First-principles data

DFT (r2SCAN) predicts that NaLiZnTe2 (P3m1) has an elastic shear modulus of 15 GPa and a Young's modulus of 39 GPa.
hybrid DFT (HSE06) predicts that CuAlO2 (P41212) has a calculated E_g (direct) of 3.01 eV, a volumetric mass density of 4.29 g/cm^3 and a formation energy ΔE_cp relative to the most competing phases of 142 meV per atom. Experiment gives CuAlO2 (rhombohedral, R-3m) a density of 5.104 g/cm³ (X-ray).
DFT (r2SCAN) gives tetragonal CuMg₂InTe₄ (I-42m) a calculated bandgap energy of 1.20 eV.
DFT (r2SCAN) gives the (103) monoclinic Y₂AlIrMo₂O₁₂ surface (P2₁) (on: cation) an adsorption energy E_ads of H₂O on a surface metal or metalloid cation of -1.61 eV, an adsorption energy E_ads of NH₃ on a surface metal or metalloid cation of -2.11 eV and a cation-site adsorption energy of H₂O relative to that of NH₃ of 0.50 eV.